Calculated properties

Crystal & Symmetry & Case & Method & Closest hydrogen–gallium distance, charge state -2 [Å] & H dopant offset from the lattice site at q = -2 [Å] \\
\hline
zinc-blende gallium monophosphide & F-43m, No. 216 & point defect H_P & r2SCAN & 1.62 & 1.13 \\